SiF3I adsorbed on the Si-terminated HfSi(210) surface (b < c < a) | rev-vdW-DF2 | shortest adsorbate-to-substrate I–Hf bond distance: 3.04 Å | fluorine–silicon bond length in the adsorbate: 1.58 Å | silicon–iodine bond length in the adsorbate: 2.46 Å